crystal & symmetry & case & theory & remark & result \\
\hline
SiSnO4 & Cmmm & - & TASK & - & harmonic mean of the directional hole effective masses 1.413 m₀ \\
Cd₂SnGeO₆ & R3, no. 146 & (0001) in-plane biaxial strain of +1% & PBE+D3+SOC & - & harmonic mean of the directional hole effective masses 2.213 m₀ \\
InAlPAs & Pm, no. 6 & ε = +3% along [010], all other strain components zero & DFT-PBEsol & - & harmonic mean of the directional hole effective masses 0.182 m₀; total energy per atom referenced to zero strain 7.644 meV per atom; stress along the uniaxial loading direction (positive for tension) 3.480 GPa \\
Li₂TaNbO₆ & R3̄, no. 148 & ε = +1.5% along [11̄00], all other strain components zero & DFT-PBE & doubtful & harmonic mean of the directional hole effective masses 1.891 m₀ \\